Calculated properties

According to PBEsol, GaNbO4 (#26) has a bulk modulus of 27 GPa.
According to CHGNet 0.3.0 (machine-learned potential), antiperovskite Sr3NBi has a bulk modulus of 32 GPa.